{"compound": "gaseous HfCl3I⁺", "system": "doublet, cation of: trichloroiodohafnium", "method": "ωB97X-D3(BJ)", "min. Hf-Cl distance (centre to ligand) [angstrom]": 2.276, "longest Hf(center)–Cl(ligand) distance [angstrom]": 2.296, "distance between the hafnium and iodine atoms [angstrom]": 2.812, "θ(Cl–Hf–Cl) [°]": 116, "Cl-Hf-I bond angle (min.) [°]": 84, "maximum Cl–Hf–I valence angle [°]": 110}
{"compound": "gaseous HfCl3(Me-amd)", "system": "Me-amd: N,N'-dimethylacetamidinato", "method": "PBE0-D3(BJ)", "min. d(Hf-Cl) (central atom–ligand) [angstrom]": 2.340, "longest Hf-Cl bond length, centre to ligand [angstrom]": 2.366, "min. d(Hf-N) (central atom–ligand) [angstrom]": 2.149, "longest Hf-N bond length, centre to ligand [angstrom]": 2.191, "IAO atomic charge at the Hf center [e]": 1.32, "Q_Bader of the central Hf [e]": 2.51}